Calculated properties

compound, space group, system, functional, remark, total spin magnetic moment of the cell [Bohr magnetons], highest spin moment of any atom [Bohr magnetons]
monoclinic ScAlO3 (scandium aluminate), Cm, "Ti substitutional on Sc (Ti_Sc) (4-fold site), doped with 25% titanium", PBE+U+D2, -, 1, 0.751
trigonal Mg3CdZn2O6 (magnesium cadmium zinc oxide), P3m1, "neutral Mg-site vacancy (V_Mg) (site 2 of 3), 36 atoms per supercell", r2SCAN, -, 1.997, 0.415
orthorhombic Mg1 O8 P2 Si1, Amm2, "neutral P-site vacancy (V_P) (site 2 of 2), 24 atoms per supercell", PBEsol, "doubtful: the moment doesn't fit the electron count, so bands are partly filled on this k-mesh", 2.384, 0.681
HfS2 (hafnium disulphide), -, "Sb substitutional on S (Sb_S) in a sheet, doped with 4.17% antimony", PBE, doubtful, 1, 0.221
trigonal Br2 Ca1 H12 O6, P321, "neutral Br self-interstitial (Br_i), 42 atoms per supercell", PBEsol, -, 1, 0.382
β-silicon nitride, -, "O substitutional on N (O_N) (site 2 of 2), doped with 4.17% oxygen", PBEsol, doubtful, 0.407, 0.011
orthorhombic Cs2PbO3 (cesium lead oxide), Cmcm, "N substitutional on O (N_O) (3-fold site), doped with 5.56% nitrogen", PBEsol, -, 1, 0.596
boron trioxide-I, -, "neutral B self-interstitial (B_i), 45 atoms per supercell", LDA, -, 1, 0.104
cubic Sn3PbSe4 (tin lead selenide), Pm-3m, "In substitutional on Sn (In_Sn), 1 out of 12", r2SCAN+rVV10, doubtful, 0.476, 0.080
CuAlCr4S8, I-4m2, "Cd substituting for Cr, 1 in 8", LDA, -, 20, 3.209
rhombohedral GaVC2 (gallium vanadium carbide), R3m, "neutral C-site vacancy (v_C) (next to 3 Ga and 1 V), 28 atoms per supercell", PBEsol, "doubtful: the moment doesn't fit the electron count, so bands are partly filled on this k-mesh", 1.558, 1.068
PbZnS2, R3m, "As substituting for S (3-fold site), 1 in 14", rev-vdW-DF2, doubtful, 0.481, 0.123
trigonal MnTe (manganese(II) telluride), P-3m1, "neutral Te self-interstitial (Te_i), 36 atoms per supercell", HSE03, -, 0.652, 4.330
wurtzite zinc(II) selenide, -, "Sb substitutional on Se (Sb_Se), biaxial ε_∥ = +2% on (0001), doping level 1/18", PBEsol, doubtful, 0.245, 0.049
trigonal As1 Cl1 Ti1, P3m1, "neutral interstitial Li (Li_i), (0001)-oriented, in-plane biaxial strain of +1%, supercell size 27 atoms", vdW-DF, doubtful, 0.223, 0.028
hexagonal Rb3Cr2Cl9 (rubidium chromium chloride), P63/mmc, "Br substitutional on Cl (Br_Cl) (4-fold site), 1 out of 18", r2SCAN, -, 12, 2.653
cubic MgAl2S4 (magnesium thioaluminate), Fd-3m, "neutral Mg-site vacancy (V_Mg), 28 atoms per supercell", r2SCAN, -, 1.998, 0.294
tetragonal Ca2ZnP2 (calcium zinc phosphide), I4/mmm, "Na substitutional on Ca (Na_Ca), 1 out of 10", PBEsol, doubtful, 0.156, 0.012
monoclinic WMoO6 (tungsten molybdenum oxide), Pc, "Cl substitutional on O (Cl_O) (site 3 of 6), doped with 8.33% chlorine", WC, "doubtful: the moment doesn't fit the electron count, so bands are partly filled on this k-mesh", 0.518, 0.245
MgCd5Se6, P3m1, "neutral Cd vacancy (site 1 of 5), 48-atom cell", PBEsol, "doubtful: the moment doesn't fit the electron count, so bands are partly filled on this k-mesh", 1.296, 0.155
trigonal C8 Si7 Sn1, P3m1, "In substitutional on Si (In_Si) (site 5 of 7), doped with 14.3% indium", PBE, doubtful, 0.131, 0.068
rutile titania, P42/mnm, "neutral Ti-site vacancy (V_Ti), 24 atoms per supercell", LDA, -, 3.951, 0.591
GeSi2N4, Pm, "C substituting for N (site 2 of 8), 1 in 16", optB88-vdW, -, 1, 0.365
rhombohedral ZrNI (zirconium nitride iodide), R-3m, "neutral Zr-site vacancy (V_Zr), 24 atoms per supercell", RPBE, "doubtful: the moment doesn't fit the electron count, so bands are partly filled on this k-mesh", 1.72, 0.221